Simulation summary

DFT-r2SCAN predicts that hexagonal Tc3CN (P63mc, no. 186) has a shear modulus of 158 GPa and a modulus of elasticity in tension of 415 GPa. DFT-HSE06 predicts that chalcocyanite (CuSO4) has an average altermagnetic splitting ⟨ΔE⟩ from HSE06 of 0.023 eV. DFT-r2SCAN gives TaB6 (P-3m1) an E_f of -0.2 eV per atom. r2SCAN+DMFT at 600 K with U = 9 eV and a fixed double counting gives hexagonal TiHS (P-6m2, no. 187) (u: 9.0, double counting: fixed, bands: r2scan, kelvin: 600) a share of the density of states projected onto magnetic ions at the poorer gap edge in dynamical mean-field theory (0 if there is no gap or a wide band sets it) of 0.00 %. DFT-r2SCAN predicts that LaMoGa (Imma) has a D_calc of 8.01 g cm⁻³, an E_compound − E_competing phases of 236 meV atom⁻¹, a cohesive energy of the solid of 4.36 eV per atom and a DOS(E_F) of 0.68 per eV per atom. DFT-r2SCAN predicts that a (110)-oriented surface of orthorhombic Cs4Sb2IBrCl10 (Cmmm, no. 65) has an E_surf of 0.1 J/m2. DFT-r2SCAN gives rhombohedral KClF6 (R-3, no. 148) a volume of 14 Å³ per atom. DFT-r2SCAN predicts that Li2MoTe3 (Cmc21) has a D_calc of 5.21 g cm⁻³, an E_compound − E_competing phases of 56 meV atom⁻¹, a cohesive energy of the solid of 3.29 eV per atom and a DOS(E_F) of 0.22 per eV per atom. DFT-r2SCAN predicts that cubic Mn2WGa (Fm-3m, no. 225) has a largest atomic magnetic moment of 3.26 μB, a saturation magnetisation μ_0M_s of 1.09 T, a Fermi-level spin polarization magnitude of 15 % and a FM stabilisation energy against the most favourable competing order of 104 meV per magnetic atom. DFT-r2SCAN gives monoclinic Ga2B (P2/m, no. 10) a volume of 16 Å³ per atom. DFT-HSE06 predicts that Al3CrO6 (R-3) has an E_f of -2.9 eV per atom. DFT-r2SCAN gives cubic NaIF6 (Fm-3m, no. 225) a D_calc of 2.81 g cm⁻³ and a cohesive energy of the solid of 2.91 eV per atom.